First-principles data

crystal  system  method  remark  Bader charge of the reacting Zr atom at the transition state [e]  Bader charge of the reacting O atom at the transition state [e]  Bader charge of the reacting B atom at the transition state [e]  Bader charge of the reacting F atom at the transition state [e]
adsorbate-free m-ZrO2(-111)  ligand transfer O* + BF3 → O-BF2* + F*, which hands F to a top Zr atom (originally bonded to 6 O), in-plane supercell area: 1.33 nm2  r2SCAN+rVV10  the saddle covers only a later part of the step  2.69  -1.54  2.48  -0.75